ZnSrOTe (space group P6<sub>3</sub>mc) by DFT (PBEsol) -> Debye temperature from elastic constants 256.6 K
ordered MgSn<sub>0.5</sub>Ge<sub>0.5</sub>N<sub>2</sub> (space group Pmn2<sub>1</sub>) by r²SCAN+D3(BJ)-ATM -> effective mass of electrons 0.20 mₑ